DFT results

crystal  space group  system  functional  remark  result
amorphous InGaZnO4  -  reaction Zn-O + H2 → Zn-H + H-O of one molecule with one Zn-O bond, at one 1.97 Å bond picked for a low transition state, with the attacked Zn bonded to 4 O, and the leaving O to 2 Zn and 2 In at angles of 84°, 113° and 166° to the bond  r2SCAN+rVV10  a learned potential made the glass; reducing the cations instead may be far more favourable  zero-point energy correction to the transition-state energy relative to the free gas and the empty glass 0.10 eV
Co at the coincidence interface of Rh(111) with two sheets of graphene  -  one solute atom per 0.81 nm², matched at 13:16 surface cells, rotated by 13.9°, graphene strained by -1.6% and -1.6%  RPBE+D4  not checked against measurements; an idealized interface, with no sites tried inside the graphene; its dispersion energy is unsure; its electronic state is unsure  lowest segregation energy, referenced to a substitutional site in bulk Rh (negative values favour segregation) -0.19 eV
reaction vtms* → Si(CH3)3* + CH2CH* on Al/Cu-terminated η2-CuAl(001) (axes b < c < a)  -  vtms: vinyltrimethylsilane, SiC5H12  optB88-vdW//rev-vdW-DF2  the same calculation in rev-vdW-DF2 missed its lab check  forward barrier E_a,fwd, referenced to the adsorbed reactant 1.71 eV; transition-state energy referenced to the vapour-phase reactant -0.12 eV
OH-covered amorphous Al2O3 (7.2 nm⁻²)  -  etch step *Al + *OH + HI(g) → *Al-I + H2O(g) (HI turning OH into H2O), lateral cell area of 1.11 nm²  RPBE//r2SCAN+rVV10  not checked against measurements; one patch of a glass that a learned potential made; other bonds change too; the surface is metastable, as it has a lower form  reaction energy from the separated reactants to the separated products 0.07 eV; energy change from the separated reactants to the products as adsorbed, desorption not included 0.00 eV
β-Ga2O3 (010) surface without adsorbates  -  F atom (bonded to C; F-C 1.33 Å; one of 3 alike) of intact adsorbed hexafluoroacetylacetone (enol), coverage = 0.73/nm2  r2SCAN ΔSCF on r2SCAN+rVV10 geometries  its lab check passed, but had no case like this; the surface is metastable, as it has a lower form; at best metastable, as a reacted form is lower; a bond of the surface opens  BE(F 1s) relative to E_vac of the surface prior to adsorption (single-line experimental calibration) 693.78 eV
surface step AlH(CH3)2(ads) → AlH(CH3)(ads) + CH3(ads) on Al/Ni-terminated NiAl(110) with a preadsorbed acac coverage of 2.4 nm⁻²  -  1.64 nm² cell, acac: acetylacetonate  rev-vdW-DF2  this method missed its lab check on clean surfaces' barriers; the clean surface's cell may differ in width  ΔE_a,app (covered − clean), with gas-phase reference states 0.18 eV
wurtzite-structure GaN containing 4.17 at.% beryllium and 4.17 at.% silicon relative to total cations  -  zero external stress, random alloy modelled by one Ga44Be2Si2N48 SQS, no domain walls  HSE06 hybrid DFT  not checked against measurements  piezoelectric coefficient e33 0.73 C m⁻²; piezoelectric coefficient e31 -0.39 C m⁻²; piezoelectric coefficient e15 -0.26 C m⁻²; e31,eff of a substrate-clamped thin film -0.57 C m⁻²
Si diffusion along the Σ = 9 (114)[1-10] symmetric tilt boundary in body-centered cubic W  -  -  DFT (PBEsol)  the same calculation in r2SCAN missed its lab check  segregation energy, E_seg, with respect to the most stable bulk site in W (negative for attraction) -1.56 eV
4H-SiC  P63mc  Be on Si's site next to P on Si's site, 4H polytype, charge 0, spin 1/2, on the hexagonal site of Si and the quasi-cubic site of Si, about C1 symmetry, nucleus: C with 3 Si at 1.86 Å, with the most spin  HSE06 hybrid DFT  -  ¹³C isotropic hyperfine parameter a_iso 70.3 MHz; dipolar ¹³C hyperfine coupling constant T (A∥ = a_iso + 2T) 52.0 MHz; integrated spin magnetization in the atom's Voronoi volume 0.570 electrons; local s-channel spin population (PAW-sphere projection) 0.020 electrons; p-projected spin magnetization within the atom's PAW sphere 0.294 electrons
cubic In2O3  -  ruthenium at the indium position (Ru_In), site In (S6), q = +2, 3 unpaired electrons, free-carrier scattering off, N_def = 1×10²⁰/cm³  HSE06 (partly with r2SCAN force constants) + T-matrix and Boltzmann transport  the same calculation in r2SCAN missed its lab check on dopants that give free carriers; the defect's scattering is probably a little low; leaves out scattering by the defect's spin or reorientation; the change in the bonds probably reaches beyond the atoms calculated  lattice contribution to thermal conductivity at 300 K including boundary scattering with L_b = 20 nm 3.48 W/m·K; lattice contribution to thermal conductivity at 300 K including boundary scattering with L_b = 100 nm 5.67 W/m·K; lattice contribution to thermal conductivity at 300 K including boundary scattering with L_b = 1000 nm 9.45 W/m·K
5 Ti(CH3)Cl3 (g) + 24 SiH2Cl2 (g) → Ti5Si3 (s) + 21 SiHCl3 (g) + 11 H2 (g) + 5 CH4 (g)  -  -  RPBE//rev-vdW-DF2  this method missed its lab check, putting depositions too far uphill  reaction energy without zero-point or thermal corrections -2.71 eV; Gibbs reaction energy at 200 °C, all gases at 1 bar each -4.92 eV; Gibbs reaction energy at 300 °C, all gases at 1 bar each -5.37 eV; Gibbs reaction energy at 400 °C, all gases at 1 bar each -5.84 eV
amorphous InGaZnO_x (In/Ga/Zn molar ratio 2/3/1)  -  Ga atom (with a share of the trapped electrons; neighbours O at 1.84, 1.90 and 1.91 Å; nearest metal Ga at 2.43 Å; 4.59 Å from the defect) at an O vacancy holding one H (charge -1; as H on metal; the missing O was bonded to 2 In and 1 Ga; nearest metals In at 1.6 Å, Ga at 2.4 Å, In at 2.4 Å, Ga at 2.8 Å and Zn at 3.1 Å)  HSE06 on r2SCAN geometries  such values missed their lab check; a learned potential made the glass; metals trap two of the electrons, and in HSE06 such forms are almost never as stable as charge +1  ⁷¹Ga quadrupole coupling C_Q (eQV_zz/h) -30.3 MHz; quadrupolar asymmetry parameter η_Q 0.24
densified a-SiO2  -  reaction Si-O + NH3 → Si-NH2 + H-O of one molecule with one Si-O bond, a single typical 1.62 Å bond between the attacked Si (bound to 4 O) and the leaving O (bound to 2 Si, bond angle 137°)  transition-state theory on r2SCAN+rVV10  not checked against measurements; the glass is a bond-switching model; other bonds change too; includes the molecule's move from another atom, where it may react more easily; the attacked bond doesn't fully break; no tunnelling or back reaction  decadic logarithm of the kinetic prefactor in s⁻¹ with the zero-point vibrational term at 25 °C 15.9; log₁₀ of the elementary-step rate constant in s⁻¹ once the molecule has reached the bond, at 400 °C -3.2; decadic logarithm of the kinetic prefactor in s⁻¹ with the zero-point vibrational term at 400 °C 14.4; log₁₀ of the elementary-step rate constant in s⁻¹ once the molecule has reached the bond, at 900 °C 3.9; decadic logarithm of the kinetic prefactor in s⁻¹ with the zero-point vibrational term at 900 °C 14.0
HfZrO4  Pc  Ta on Hf's site, polar orthorhombic phase, Hf and Zr in alternate (001) planes, charge 0, spin 1/2, about C1 symmetry, nucleus: Zr with 7 O at 2.04 to 2.26 Å, 3.46 Å from the atom with the most spin  r2SCAN on HSE06 geometries  hardly checked against measurements for such a metal; the isotropic part is numerically unsure by about 3 MHz; the isotropic part lacks core polarization; in a test radical the isotropic part was over 25% off the all-electron value  isotropic hyperfine parameter a for zirconium-91 -6.26 MHz
the reaction Al(C2H5)3* → Al(C2H5)2* + C2H5* on Al/Sc-terminated Al3Sc(111) precovered with 3.4 N(CH3)2 per nm²  -  1.16 nm² cell  harmonic transition-state theory on rev-vdW-DF2  this method missed its lab check on clean surfaces' barriers; the layer rearranges into a higher form than its reference, and a lower one may exist; any barrier to entering the layer is left out; may be too fast, as any rise to the separated fragments isn't counted  log10 γ (reaction probability per gas-phase collision with the surface, no blocking by the layer, 300 °C) -10.5
In-Zn-O in the amorphous phase (In:Zn at. ratio 5:1)  -  O atom (bonded to 3 In; to 4 In without the defect; 2.87 Å from the defect) at interstitial H (charge -1; as a hydroxyl; nearest metals In at 2.6 Å, In at 2.6 Å, In at 2.7 Å, Zn at 2.9 Å and In at 2.9 Å)  r2SCAN meta-GGA  such values missed their lab check; a learned potential made the glass; it may ionize in a larger cell; metals trap two of the electrons, and in HSE06 such forms are almost never as stable as charge +1; includes a lasting rearrangement of the glass  ¹⁷O QCC (C_Q) 4.62 MHz; quadrupolar asymmetry parameter η_Q 0.14
the aqueous oxidation of the Si-B bond of SiH2(OH)-BH3⁻ (a cluster model of boron-doped silicon) by H2O2 with HF  -  3 further explicit waters, etchant at 1 mol/L, its parts already together, one-step oxidation  ωB97M-V/SMD//B3LYP-D4  this method missed its lab check; the change with temperature is unreliable; another of the molecules may react from a side branch more easily; B3LYP-D4 and ωB97M-V disagree, so the saddle may be misplaced; probably too high, as this functional overestimates saddles with a long O-O bond  Gibbs energy of activation at 80 °C taken as the largest increase from the reactants or any preceding minimum 143.2 kJ/mol; decadic logarithm of the Eyring–Polanyi rate per bond in s⁻¹ at 80 °C with the pre-formed etchant complex at 1 mol dm⁻³ -8.3
initially bare Al(100), then modified (added O: 3.1 per nm²)  -  recoil ejection of O from the surface, kick along the outward normal to the O atom, which has 3 O-Al bonds to the surface and is outermost, 1.27 nm² cell at 0 K, one trajectory after a recoil of 10.07 eV  r2SCAN molecular dynamics  -  backward pull on the O atom 4.98 fs into the trajectory 4.09 eV/Å; backward pull on the O atom 10.54 fs into the trajectory 5.22 eV/Å; backward pull on the O atom 16.14 fs into the trajectory 3.84 eV/Å; backward pull on the O atom 24.48 fs into the trajectory 1.81 eV/Å; backward pull on the O atom 34.44 fs into the trajectory 1.25 eV/Å; backward pull on the O atom 44.01 fs into the trajectory 0.87 eV/Å
rhombohedral LaAlO3  -  chromium at an interstitial site (Cr_i), lowest-energy structure on the migration pathway  HSE06 hybrid DFT  rough, as the host's stress is far from linear; a rival form or path lies close; the supercell may bias an open shell's anisotropy; not checked against measurements  P_min (q = +2, E_F at VBM), lowest principal value of the elastic dipole tensor P_ij (P > 0 for expansion) 14.9 eV; elastic dipole tensor, middle principal component, q = +2, E_F at VBM, positive if the defect expands the lattice 18.9 eV; largest principal elastic dipole component, q = +2, Fermi level referenced to and set at the VBM (positive sign for lattice dilation) 35.9 eV
AlI3(ads) → AlI2(ads) + I(ads) on Al3Ta(110) (Al termination, Br precoverage 7.2 nm⁻²)  -  simulation cell of 1.4 nm² in the surface plane  harmonic transition-state theory on RPBE//rev-vdW-DF2  the surface itself rearranges; the layer rearranges into a lower form than its reference; an adsorbed state may be short-lived; the layer has a lower arrangement that the search missed; counts from the reactant's rearranged layer; may include a further rebuilding of the surface; may be too fast, as any rise to the separated fragments isn't counted  log10 of the rate constant of the forward reaction in s⁻¹ at 200 °C 2.0; log10 of the rate constant of the forward reaction in s⁻¹ at 300 °C 3.8; log10 of the rate constant of the forward reaction in s⁻¹ at 400 °C 5.1
monoclinic HfO2  P21/c  Nb on Hf's site next to Y on Hf's site, charge +1, spin 1/2, about C1 symmetry, nucleus: Nb with 7 O at 1.88 to 2.24 Å, part of the defect, 3.71 Å from the atom with the most spin  DD-PBE0 on HSE06 geometries  -  integrated spin magnetization in the atom's Voronoi volume -0.002 electrons
In-Ga-O in the amorphous phase (In:Ga at. ratio 3:1)  -  In atom (neighbours O at 2.11, 2.14, 2.20 and 2.53 Å; nearest metal In at 3.30 Å; 2.01 Å from the defect) with the most spin in its sphere at an O vacancy holding one H (charge 0; as H on metal; the missing O was bonded to 2 In and 1 Ga; nearest metals In at 2.0 Å, Ga at 2.2 Å, Ga at 2.9 Å, In at 3.3 Å and In at 3.6 Å)  LAK on r2SCAN geometries  not checked against measurements; a learned potential made the glass; it may ionize in a larger cell; the isotropic part lacks core polarization; this form is never the stable one in HSE06  isotropic hyperfine parameter a for In-115 7021 MHz; ¹¹⁵In hyperfine interaction along the principal axis of weakest coupling 6943 MHz; middle eigenvalue of the In-115 hyperfine matrix (ordered by magnitude) 6953 MHz; largest-magnitude eigenvalue of the In-115 hyperfine matrix 7167 MHz
the reaction Ti(N(CH3)2)4* → Ti(CH3NCH2)(N(CH3)2)3* + H* on Si-terminated C54-TiSi2(111) precovered with 13.2 H per nm²  -  1.82 nm² cell  optB88-vdW//rev-vdW-DF2  the same calculation in rev-vdW-DF2 missed its lab check on clean surfaces' barriers; the layer has a lower arrangement that the search missed; the surface itself rearranges; counts from the reactant's rearranged layer; the search may have missed a lower arrangement of the layer; may include a further rebuilding of the surface; any barrier to entering the layer is left out  transition-state energy referenced to the vapour-phase reactant -0.32 eV
amorphous Ga-Zn oxide (Ga:Zn = 1:5)  -  Ga atom (bonded to 4 O; 3.58 Å from the defect) at an O vacancy holding one H (charge -1; as H on metal; the missing O was bonded to 4 Zn; nearest metals Zn at 1.6 Å, Zn at 1.7 Å, Zn at 1.7 Å, Zn at 2.2 Å and Zn at 3.5 Å)  HSE06 on r2SCAN geometries  such values missed their lab check; a learned potential made the glass; metals trap two of the electrons, and in HSE06 such forms are almost never as stable as charge +1  ⁷¹Ga quadrupole coupling C_Q (eQV_zz/h) 11.7 MHz